DFT results

| compound | system | method | remark | result |
|---|---|---|---|---|
| ZnO (space group P63mc) doped with 1.2×10²¹ cm⁻³ As (2.78% of the Zn sublattice) | periodic array of neutral dopants, at the undoped r2SCAN lattice, site symmetry m, no spin-orbit coupling | HSE06 on r²SCAN geometries | not checked against measurements; another form is close in energy, and other methods may prefer it | EV(doped) − EV(undoped) with the host cores aligned -0.003 eV; retained spectral weight at the valence band maximum (VBM) 80 %; As character of the VBM 0.1 %; doping-induced conduction band edge shift (aligned at the host cores) 0.115 eV; CBM spectral weight 84 %; atom-projected weight of As at the conduction band edge EC 4.9 % |
| heavily nitrogen-doped InP (F-43m, 1.2×10²¹ dopant atoms/cm³ on 6.25% of the phosphorus sites) | periodic array of neutral dopants, at the undoped r2SCAN+rVV10 lattice, no spin-orbit coupling | r²SCAN | not checked against measurements | EV(doped) − EV(undoped) with the host cores aligned -0.053 eV; retained spectral weight at the valence band maximum (VBM) 93 %; N character of the VBM 3.0 %; doping-induced conduction band edge shift (aligned at the host cores) -0.592 eV; CBM spectral weight 78 %; atom-projected weight of N at the conduction band edge EC 5.3 % |
| heavily sulfur-doped 3C-SiC (F-43m, doping concentration 1.5×10²¹ cm⁻³, 3.12% Si-site substitution) | periodic array of neutral dopants, at the undoped r2SCAN lattice, site symmetry 3m, no spin-orbit coupling | TASK on r²SCAN geometries | not checked against measurements | EV(doped) − EV(undoped) with the host cores aligned -0.005 eV; retained spectral weight at the valence band maximum (VBM) 91 %; S character of the VBM 2.5 % |
| 2H-WS2 (P63/mmc) with Te on 2.08% of the S sites (7.7×10²⁰ cm⁻³) | bulk layered crystal, periodic array of neutral dopants, at the undoped r2SCAN+rVV10 lattice, no spin-orbit coupling | r²SCAN on r²SCAN+rVV10 geometries | not checked against measurements | EV(doped) − EV(undoped) with the host cores aligned 0.007 eV; retained spectral weight at the valence band maximum (VBM) 99 %; Te character of the VBM 0.6 %; doping-induced conduction band edge shift (aligned at the host cores) -0.027 eV; CBM spectral weight 98 %; atom-projected weight of Te at the conduction band edge EC 2.0 % |